Simulation summary

PBEsol with spin–orbit coupling + a Boltzmann-Landauer line model gives a polycrystalline fcc Au interconnect line with a 2 nm nonconducting liner (aspect ratio 2, 295 K, diffuse walls, grain length = line width) (remark: not checked against measurements; some of the line model's inputs missed their lab checks; the grain boundaries' resistance may not be converged; the grain boundaries' resistance may depend on the cell) a resistance per length (10 nm wide trench) of 1510 Ω/μm, a resistance per length (15 nm wide trench) of 339 Ω/μm, a resistance per length (20 nm wide trench) of 134 Ω/μm and a resistance per length (50 nm wide trench) of 10.3 Ω/μm.

r²SCAN on HSE06 geometries gives a complex of a missing N atom and the H interstitial in sinoite (disilicon dinitride oxide) (charge +1, spin 1/2, about C1 symmetry, nucleus: N with 3 Si at 1.69 to 1.74 Å, 1.69 Å from the atom with the most spin) (remark: this charge is never the stable one; in a test radical the isotropic part was over 25% off the all-electron value) an isotropic ¹⁴N hyperfine coupling a of 17.7 MHz and an axial ¹⁴N hyperfine coupling b (A∥ = a + 2b) of 4.75 MHz.

DD-PBE0 on HSE06 geometries predicts that Al on Si's site next to interstitial Cu in α-quartz SiO2 (space group P3221) (charge -1, spin 1/2, about C2 symmetry, nucleus: O with 2 Si at 1.61 to 1.62 Å, 3.36 Å from the atom with the most spin, mean of 2 alike) (remark: this charge is never the stable one) has an isotropic ¹⁷O hyperfine coupling a of -5.30 MHz, an axial ¹⁷O hyperfine coupling b (A∥ = a + 2b) of -0.69 MHz, a quadrupole coupling eQVzz/h of ¹⁷O of -5.62 MHz and a net spin on the atom (in its Voronoi cell) of 0.009 electrons.

B3LYP-D4/C-PCM gives the first intermediate in the aqueous cleavage of the Si-Si bond of Si(GeH3)(SiH3)(OH)-SiH3 (a cluster model of SiGe) by OH⁻ (3 further explicit waters, etchant at 1 mol/L, associative path; at this point: adduct) a Si-Si distance (bond to the leaving group) of 2.346 Å.

HSE06 ΔSCF on r²SCAN+rVV10 geometries gives an O atom (bonded to C and Ti; one of 4 alike) of gaseous tetraethoxotitanium (Ti(OEt)4) (free molecule) a core-level O 1s binding energy (from the vacuum level, calibrated to one measured line) of 536.60 eV and a core-level O 1s binding-energy shift (relative to O bonded to 2 H in gaseous H2O) of -3.30 eV.

HSE06//r²SCAN+rVV10 gives the reaction H(surface) + 1/2 I2(g) → I(surface) + 1/2 H2(g) on Si₀.₅Ge₀.₅(100)-(2×1), with one H on each dimer atom, after replacing 4.9 H per nm² by I (lateral cell area of 1.23 nm²) (remark: r2SCAN+rVV10 missed its lab check on metals; one random arrangement of the alloy) a mean reaction energy (from zero up to this coverage) of -0.74 eV.

DD-PBE0 on HSE06 geometries gives antisite Al on the N sublattice in w-aluminium nitride (charge -1, spin 1/2, about Cs symmetry, nucleus: Al with 3 N at 1.87 to 1.91 Å and 1 Al at 2.27 Å, 2.27 Å from the atom with the most spin, mean of 2 alike) (remark: the isotropic part lacks core polarization) an isotropic ²⁷Al hyperfine coupling a of 222 MHz and an axial ²⁷Al hyperfine coupling b (A∥ = a + 2b) of 22.2 MHz.

r2SCAN gives migration of the H interstitial in TiAlN₂ (space group I4₁/amd) (highest-energy TS for 3D migration, H coordination: 1 N + 1 Ti) a vibrational energy ħω of H in the fixed host (lower of two modes across the path) of 161 meV and a vibrational energy ħω of H in the fixed host (higher of two modes across the path) of 203 meV.

transition-state theory on HSE06-D3(BJ)//r²SCAN+rVV10 predicts that the reaction [C4H9O3P]H* + HfCl4 → [C4H9O3P]HfCl3* + HCl at a full inhibitor layer of butylphosphonic acid (bound by BuPO3H2 + H* → PC4H10O3* + H2; 5.1 per nm²), less one molecule per cell, on Si(100)-(2×1) with two H per dimer, one on each dimer atom (1.18 nm² slab cell, gas phase at 10 Pa) (remark: not checked against measurements; from a constrained structure, not a true saddle; the products lie above the transition state; with estimated vibrations) has a log10 of the net rate per site in s⁻¹, ignoring competing reactions (150 °C) of -2.3, a log10 of the net rate per site in s⁻¹, ignoring competing reactions (250 °C) of -1.9 and a log10 of the net rate per site in s⁻¹, ignoring competing reactions (350 °C) of -1.7.

ωB97M-V/SMD//B3LYP-D4 with 12 explicit outer waters gives [GaCl₂(OH)(H₂O)₂] (solvent: water) (trigonal-bipyramidal coordination, total spin 0) a total intrinsic atomic orbital charge on the outer waters of 0.19 e.

harmonic transition-state theory on r²SCAN+rVV10//rev-vdW-DF2 predicts that the reaction SiClN(C(CH3)(NCH3))(CH3)* → Me-amd* + SiCl* on Sc/Si-terminated ScSi(010) (axes c < a < b) (Me-amd: N,N'-dimethylacetamidinate) (remark: the same calculation in rev-vdW-DF2 missed its lab check on barriers; the program warned about an electronic state; the barrier may be far too high, as the path may not begin at the reactant's lowest pose; no saddle was found on the path; further bonds break past the saddle) has a log10 of the forward rate constant in s⁻¹ (200 °C) of 5.9, a log10 of the forward rate constant in s⁻¹ (300 °C) of 7.3 and a log10 of the forward rate constant in s⁻¹ (400 °C) of 8.3.

HSE06 predicts that a complex of a N-on-O substitution and a missing O atom in sapphire (aluminum(III) oxide) (charge +2, spin 1/2, about C1 symmetry, nucleus: O with 4 Al at 1.83 to 2.02 Å, 2.6 Å from the atom with the most spin) has an isotropic ¹⁷O hyperfine coupling a of -11.8 MHz, an axial ¹⁷O hyperfine coupling b (A∥ = a + 2b) of -5.93 MHz, a quadrupole coupling eQVzz/h of ¹⁷O of 2.51 MHz, a field-gradient asymmetry η of 0.57, a net spin on the atom (in its Voronoi cell) of 0.032 electrons and a net s spin on the atom (in its PAW sphere) of 0.002 electrons.